Simulation summary

r²SCAN predicts that low-density a-InGaZnO4 (5.53 g/cm³) with interstitial H (charge -1, with H bonded to Zn at 1.67 Å, Ga at 1.80 Å, Zn at 2.19 Å, and 2.35 Å from the nearest O) (remark: a learned potential made the glass; this method's wavenumbers just missed their lab check) has a highest hydrogen mode frequency, harmonic of 1697 1/cm and a Bader charge on H of -0.48 e. r²SCAN gives interstitial H in non-crystalline In-Zn oxide of metal ratio In:Zn = 1:3 (charge -1, with H bonded to Zn at 1.59 Å, Zn at 1.72 Å, and 2.42 Å from the nearest O) (remark: a learned potential made the glass; this method's wavenumbers just missed their lab check) a highest hydrogen mode frequency, harmonic of 1669 1/cm and a Bader charge on H of -0.38 e. r²SCAN gives single hydrogen atom at an oxygen vacancy site in amorphous In-Ga-Zn oxide, cation ratio In:Ga:Zn = 2:3:1 (charge +1, with H bonded to Ga at 1.67 Å, In at 1.82 Å, and 2.62 Å from the nearest O) (remark: a learned potential made the glass; this method's wavenumbers just missed their lab check) a highest hydrogen mode frequency, harmonic of 1856 1/cm and a Bader charge on H of -0.45 e. r²SCAN gives single hydrogen atom at an oxygen vacancy site in amorphous In-Ga-Zn oxide, cation ratio In:Ga:Zn = 1:3:2 (charge -1, with H bonded to Zn at 1.58 Å, Ga at 1.98 Å, and 2.44 Å from the nearest O) (remark: a learned potential made the glass; this method's wavenumbers just missed their lab check) a highest hydrogen mode frequency, harmonic of 1692 1/cm and a Bader charge on H of -0.44 e. r²SCAN predicts that H_O in a-InZnO (In:Zn = 2:1) (charge +1, with H bonded to In at 1.78 Å, In at 2.02 Å, and 2.70 Å from the nearest O) (remark: a learned potential made the glass; this method's wavenumbers just missed their lab check) has a highest hydrogen mode frequency, harmonic of 1609 1/cm and a Bader charge on H of -0.39 e. r²SCAN gives single hydrogen atom at an oxygen vacancy site in amorphous In-Ga-Zn oxide, cation ratio In:Ga:Zn = 1:2:1 (charge +1, with H bonded to Zn at 1.70 Å, Zn at 1.71 Å, and 2.87 Å from the nearest O) (remark: a learned potential made the glass; this method's wavenumbers just missed their lab check) a highest hydrogen mode frequency, harmonic of 1450 1/cm and a Bader charge on H of -0.45 e. r²SCAN gives H_O in a-InGaO (In:Ga = 1:2) (charge +1, with H bonded to Ga at 1.51 Å, and 2.10 Å from the nearest O) (remark: a learned potential made the glass; this method's wavenumbers just missed their lab check) a highest hydrogen mode frequency, harmonic of 2143 1/cm and a Bader charge on H of -0.33 e. r²SCAN gives interstitial H in non-crystalline In-Zn oxide of metal ratio In:Zn = 5:1 (charge -1, with H bonded to In at 1.78 Å, In at 2.27 Å, and 2.46 Å from the nearest O) (remark: a learned potential made the glass; this method's wavenumbers just missed their lab check) a highest hydrogen mode frequency, harmonic of 1641 1/cm and a Bader charge on H of -0.43 e. r²SCAN predicts that an O vacancy holding one H in amorphous In-Ga-Zn oxide (In:Ga:Zn = 4:1:1) (charge +1, with H bonded to In at 1.94 Å, In at 2.01 Å, and 2.73 Å from the nearest O) (remark: a learned potential made the glass; this method's wavenumbers just missed their lab check) has a highest hydrogen mode frequency, harmonic of 1185 1/cm and a Bader charge on H of -0.48 e. r²SCAN gives interstitial H in non-crystalline In-Ga oxide of metal ratio In:Ga = 2:1 (charge -1, with H bonded to In at 1.89 Å, In at 1.97 Å, In at 2.28 Å, and 2.36 Å from the nearest O) (remark: a learned potential made the glass; this method's wavenumbers just missed their lab check) a highest hydrogen mode frequency, harmonic of 1328 1/cm and a Bader charge on H of -0.44 e. r²SCAN gives H_O in a-GaZnO (Ga:Zn = 2:1) (charge -1, with H bonded to Ga at 1.57 Å, and 2.38 Å from the nearest O) (remark: a learned potential made the glass; this method's wavenumbers just missed their lab check) a highest hydrogen mode frequency, harmonic of 1875 1/cm and a Bader charge on H of -0.45 e. r²SCAN predicts that interstitial H in non-crystalline In-W oxide of metal ratio In:W = 14:1 (charge -1, with H bonded to In at 1.72 Å, and 2.22 Å from the nearest O) (remark: a learned potential made the glass; this method's wavenumbers just missed their lab check) has a highest hydrogen mode frequency, harmonic of 1774 1/cm and a Bader charge on H of -0.36 e. r²SCAN predicts that interstitial H in non-crystalline Ga-Zn oxide of metal ratio Ga:Zn = 5:1 (charge -1, with H bonded to Ga at 1.53 Å, Zn at 2.17 Å, and 2.43 Å from the nearest O) (remark: a learned potential made the glass; this method's wavenumbers just missed their lab check) has a highest hydrogen mode frequency, harmonic of 2047 1/cm and a Bader charge on H of -0.37 e. r²SCAN gives H_O in a-GaZnO (Ga:Zn = 1:5) (charge +1, with H bonded to Zn at 1.78 Å, Zn at 1.78 Å, Zn at 1.85 Å, and 2.89 Å from the nearest O) (remark: a learned potential made the glass; this method's wavenumbers just missed their lab check) a highest hydrogen mode frequency, harmonic of 1278 1/cm and a Bader charge on H of -0.47 e. r²SCAN gives H_i in a-In-Ga-Zn-O (In:Ga:Zn = 3:2:1) (charge -1, with H bonded to In at 1.85 Å, In at 2.13 Å, and 2.65 Å from the nearest O) (remark: a learned potential made the glass; this method's wavenumbers just missed their lab check) a highest hydrogen mode frequency, harmonic of 1391 1/cm and a Bader charge on H of -0.45 e. r²SCAN predicts that H_i in a-In-Ga-Zn-O (In:Ga:Zn = 3:1:1) (charge -1, with H bonded to Zn at 1.92 Å, In at 1.95 Å, In at 2.11 Å, and 2.39 Å from the nearest O) (remark: a learned potential made the glass; this method's wavenumbers just missed their lab check) has a highest hydrogen mode frequency, harmonic of 1172 1/cm and a Bader charge on H of -0.47 e.